DFT results

Within rev-vdW-DF2, the reaction Mo((CH3)3CNH2)((CH3)3CN)(NH2)* → Mo((CH3)3CN)(NH2)* + (CH3)3CNH2* on Mo/N-terminated β-Mo2N(001) (remark: the saddle is mainly another motion than the bond's breaking) is found to have a TS Mo···N distance (bond cleavage) of 3.26 Å, a TS imaginary mode frequency with a frozen slab (absolute value) of 57 1/cm, a q_Bader(ads) at the TS of -0.61 e and an E_ZPE(TS) − E_ZPE(IS) of -0.10 eV.
the reaction Mo((CH3)3CN)2Cl2* → Mo((CH3)3CN)Cl2* + (CH3)3CN* on Mo(110) was studied in rev-vdW-DF2 (remark: the barrier may be far too high, as the path may not begin at the reactant's lowest pose; it probably has a faster way to split; further bonds break past the saddle), where its TS Mo···N distance (bond cleavage) equals 2.80 Å, its TS imaginary mode frequency with a frozen slab (absolute value) equals 79 1/cm, its q_Bader(ads) at the TS equals -2.18 e and its E_ZPE(TS) − E_ZPE(IS) equals -0.01 eV.